Calculated properties

The (110) surface of Hf3CN2 in I4/mmm (11.4 Å film) was studied in rev-vdW-DF2, where its work function Φ equals 2.92 eV.
Within PBE+D3(BJ), a 2D sheet of trigonal PtSeTe in P3m1 (5 monolayers) (remark: doubtful) is found to have a work function Φ of 5.17 eV.
Within optB86b-vdW, the (010) face of orthorhombic ordered Zr₀.₅Ti₀.₅N in Pmmn (d_slab = 8.9 Å) is found to have a work function Φ of 2.69 eV.
Within rSCAN, the (101̄0) face of hexagonal close-packed Ir (d_slab = 14.1 Å) is found to have a work function Φ of 5.58 eV. Experiment gives Ir (fcc, Fm-3m) a work function of 5.27 eV.
Within DFT-LDA, a slab model of the (101̄0) surface of FeSe (around 10 Å in thickness) is found to have a work function Φ of 5.05 eV.
The (110) face of cubic Na₂CdPb in F4̄3m (d_slab = 8.0 Å) was studied in r2SCAN meta-GGA, where its work function Φ equals 3.01 eV.
The (100) face of tetragonal TaNiAl₂ in I4̄m2 (d_slab = 7.6 Å) was studied in GGA-PBE, where its work function Φ equals 4.12 eV.
The (11-20) surface of MoP in P-6m2 (11.2 Å film) was studied in GGA-PBE, where its work function Φ equals 4.46 eV.
Within vdW-DF-cx, the (010) face of orthorhombic Pd₄Au₃Ag₂In₃ in Imm2 (d_slab = 12.6 Å) is found to have a work function Φ of 4.32 eV.
Within revPBE, the (010) face of FeB-type YNi (d_slab = 8.1 Å) is found to have a work function Φ of 3.25 eV.
A slab model of the (101̄0) surface of NaHg₂ (t ≈ 14 Å, outermost Hg atoms replaced with In) was studied in GGA-PBEsol, where its work function Φ equals 3.96 eV.
Within GGA-PBEsol, the (110) face of orthorhombic CoPd₂Ni in Pmmm (d_slab = 8.5 Å) is found to have a work function Φ of 5.13 eV.
Within GGA-PBEsol, a neutral vacant sulfur site (Va_S) (next to 3 Hf) in a sheet of Hf₂SnS₆ (simulation box of 27 atoms) (remark: doubtful) is found to have a work function Φ of 5.20 eV.
The (100) face of orthorhombic Re₂RuPtSi₂ in Pmn2₁ (d_slab = 7.9 Å) was studied in RPBE, where its work function Φ equals 4.83 eV.
Within GGA-PBEsol, the (010) face of orthorhombic AgAu₂ in Immm (d_slab = 6.1 Å) is found to have a work function Φ of 4.99 eV.
Within GGA-PBE, the (112̄0) face of mäkinenite (NiSe) (d_slab = 4.9 Å) is found to have a work function Φ of 4.84 eV.
The (001) face of tetragonal TiNbN₂ in I4₁/amd (d_slab = 8.6 Å) was studied in GGA-PBEsol, where its work function Φ equals 2.93 eV.
The (001) face of monoclinic ordered PdGe₀.₅Si₀.₅ in P2₁/m (d_slab = 6.3 Å) was studied in DFT-LDA, where its work function Φ equals 4.61 eV.
The (112̄0) face of hexagonal Ag₂GaSn in P6̄m2 (d_slab = 4.8 Å) was studied in GGA-PBE, where its work function Φ equals 4.35 eV.
The (110) face of cubic CrCo₂Al in Fm3̄m (d_slab = 6.0 Å) was studied in GGA-PBEsol (remark: doubtful), where its work function Φ equals 4.90 eV.
The (100) face of tetragonal YNi₂B₂C in I4/mmm (d_slab = 5.3 Å) was studied in GGA-PBE, where its work function Φ equals 4.07 eV.
Within vdW-DF, the (111) face of fluorite-type CoSi₂ in Fm3̄m (d_slab = 15.5 Å) is found to have a work function Φ of 5.05 eV. Experimentally, CoSi2 (Fm-3m) has a work function of 4.62 eV (polycrystal).
The (0001) face of hcp La in P6₃/mmc (d_slab = 14.9 Å) was studied in rev-vdW-DF2, where its work function Φ equals 3.38 eV. Experiment gives La (α, hexagonal, P63/mmc) a work function of 3.5 eV.
Within GGA-PBEsol, the (100) surface of MnP-type NiSi in Pnma (5.1 Å film) is found to have a work function Φ of 4.77 eV. Experiment gives NiSi (Pnma) a work function of 4.84 eV.
Within r2SCAN+D3(BJ), the (110) face of CsCl-type LiAg (d_slab = 11.1 Å) is found to have a work function Φ of 3.45 eV.
Within r2SCAN meta-GGA, a slab model of the (100) surface of YMnAl (~10 Å thick, indexed on the ordered crystal's axes) (remark: doubtful) is found to have a work function Φ of 3.65 eV.
The (10-10) surface of MnNbC2 in P63/mmc (9.8 Å film) was studied in r2SCAN meta-GGA (remark: doubtful), where its work function Φ equals 4.31 eV.
The (112̄0) face of hexagonal Ge₃C in P6̄m2 (d_slab = 5.5 Å) was studied in GGA-PBE, where its work function Φ equals 4.48 eV.
A zinc atom occupying an antimony lattice site (Zn_Sb) (5-fold site) in a sheet of Sb₂STe₂ (substituted fraction x = 1/12) was studied in PBE+D3(BJ) (remark: doubtful), where its work function Φ equals 5.01 eV.
Within GGA-PBEsol, the (11-20) surface of NaSn2As2 in R-3m (4.1 Å film) is found to have a work function Φ of 4.28 eV.
The (001) face of monoclinic Rh₂Al₉ in P2₁/c (d_slab = 4.3 Å) was studied in GGA-PBEsol, where its work function Φ equals 4.46 eV.
Within DFT-LDA, the (100) face of delta-NbNi₃ (d_slab = 4.2 Å) is found to have a work function Φ of 4.73 eV.